DFT results

formula  space group  system  functional  remark  result
zinc-blende GaAs  F-43m  C on As's site next to interstitial Li, charge 0  DFT (r2SCAN)  such values missed their lab check, which had only other elements; one k-point can split like atoms by about 0.3 eV  initial-state Ga 2p BE shift vs. the perfect crystal (avg. of 3 atoms, 2.1 Å from defect center) 0.07 eV; initial-state ΔBE(Ga 2p) vs. defect-free crystal (single atom at r = 3.2 Å from defect center) 0.09 eV; initial-state Ga 2p BE shift vs. the perfect crystal (avg. of 3 atoms, 3.7 Å from defect center) 0.06 eV; initial-state Ga 2p BE shift vs. the perfect crystal (avg. of 5 atoms, 5.4 Å from defect center) -0.11 eV; initial-state Ga 2p BE shift vs. the perfect crystal (avg. of 3 atoms, 5.5 Å from defect center) 0.15 eV
beta-gallium sesquioxide  C2/m  Ca–Li complex (Ca_Ga–Li_Ga), -1 charge state, on two gallium sites, the first with 4 oxygen neighbors at 1.84–1.87 Å, the second with 6 at 1.94–2.07 Å  DFT (r2SCAN)  such values missed their lab check, which had only other elements  initial-state ΔBE(Ga 2p) vs. defect-free crystal (single atom at r = 2.6 Å from defect center) -0.82 eV; initial-state ΔBE(Ga 2p) vs. defect-free crystal (single atom at r = 4.1 Å from defect center) -0.48 eV